DFT results

At the HSE06+D3(BJ) level, In15Ga9Te12AsSe11 (space group P31m) (remark: doubtful: the moment doesn't fit the electron count, so bands are partly filled on this k-mesh) shows a maximum local spin moment of 0.139 μ_B.
At the HSE03 level, the (100) surface of GdOCl (space group P4/nmm) (3.9 Å film) shows a maximum local spin moment of 6.904 μ_B.
At the PBEsol+SOC level, tetragonal K$_{3}$CrO$_{8}$ (space group I$\bar{4}$2m) shows a maximum local spin moment of 1.097 μ_B and a maximum absolute site-resolved orbital moment m$_{orb}$ of 0.029 μ_B.
At the r²SCAN level, substitutional nitrogen on the oxygen site (N$_{O}$) (3-fold site) in M'-yttrium tantalate (space group P2/c) (12.5% N) (remark: doubtful) shows a maximum local spin moment of 0.545 μ_B.
According to LDA+U, monoclinic copper metasilicate (CuSiO$_{3}$) (space group P2$_{1}$/m) (remark: not the ground state) has a maximum local spin moment of 0.675 μ_B.
At the PBEsol level, trigonal SrMn$_{2}$Sb$_{2}$ (space group P$\bar{3}$m1) shows a maximum local spin moment of 3.765 μ_B.
According to HSE12, a neutral native oxygen interstitial (O$_{i}$) in orthorhombic FeBiO$_{4}$ (space group Cmmm) (24-atom cell) has a maximum local spin moment of 4.226 μ_B.
According to LDA, trigonal CsFeS$_{2}$O$_{8}$ (space group P$\bar{3}$) (remark: not the ground state) has a maximum local spin moment of 4.147 μ_B.
At the HSE06 level, a double perovskite Ca$_{2}$FeOsO$_{6}$(010) slab (11.0 Å film) (remark: doubtful) shows a maximum local spin moment of 4.148 μ_B.
According to PBEsol, a rhombohedral SrMnF$_{6}$(11$\bar{2}$0) slab (space group R$\bar{3}$m) (3.6 Å film) has a maximum local spin moment of 2.491 μ_B.
According to PBEsol, a neutral Sn vacancy (site 1 of 2) in HfSn3O8 (space group Immm) (24-atom cell) has a maximum local spin moment of 0.603 μ_B.
At the r2SCAN+D3(BJ)-ATM level, a trigonal BaVRuO$_{6}$(11$\bar{2}$0) slab (space group P312) (10.2 Å film) (remark: not the ground state) shows a maximum local spin moment of 1.189 μ_B.
According to SCAN+rVV10, a neutral rubidium vacancy defect (Vac$_{Rb}$) (9-fold site) in orthorhombic Rb$_{2}$PdSSe (space group Cmc2$_{1}$) (30-atom cell) has a maximum local spin moment of 0.117 μ_B.
According to PBEsol, substitutional rhenium on the silicon site (Re$_{Si}$) in zircon-type hafnium silicate (25% Re) (remark: doubtful) has a maximum local spin moment of 1.285 μ_B.
At the r2SCAN+rVV10 level, monoclinic CrHfCN (space group Cm) shows a maximum local spin moment of 2.381 μ_B.
According to r²SCAN, tetragonal cobalt chromite (CoCr$_{2}$O$_{4}$) (space group I4$_{1}$/amd) has a maximum local spin moment of 2.846 μ_B.
At the HISS level, a tetragonal Cs$_{2}$AuMnBr$_{6}$(100) slab (space group I4/mmm) (11.6 Å film) shows a maximum local spin moment of 4.182 μ_B.
At the LDA level, monoclinic MnNi$_{2}$S$_{6}$ (space group C2/m) shows a maximum local spin moment of 2.579 μ_B.
According to r2SCAN+rVV10, a neutral native tungsten interstitial (W$_{i}$) in monoclinic CuInW$_{2}$O$_{8}$ (space group P2) (24-atom cell) (remark: doubtful: differences from other cells or methods may come from unequal k-meshes, smearings or other settings) has a maximum local spin moment of 0.863 μ_B.
At the HSE06 level, hexagonal LiPrGe (space group P$\bar{6}$2m) shows a maximum local spin moment of 2.003 μ_B.
According to LMBJ, Hf substituting for W in scheelite SrWO4 (space group I41/a) (25% Hf) (remark: doubtful: the cells may differ in a second way, such as a distortion that only some of them made, so their differences needn't come from the stated change) has a maximum local spin moment of 0.772 μ_B.
At the HSE03 level, the (10-10) surface of Sn2NiF6 (space group P-3) (10.1 Å film) shows a maximum local spin moment of 1.777 μ_B.
At the HSE06 level, the (11-20) surface of KCrO2 (space group P63/mmc) (4.6 Å film) (remark: not the ground state) shows a maximum local spin moment of 2.659 μ_B.
According to r²SCAN, a neutral gallium vacancy defect (Vac$_{Ga}$) (site 3 of 3) in monoclinic Ga$_{3}$Al$_{2}$N$_{4}$P (space group Cm) (30-atom cell) (remark: doubtful: the result may have an error that comes from the set-up or the analysis) has a maximum local spin moment of 0.136 μ_B.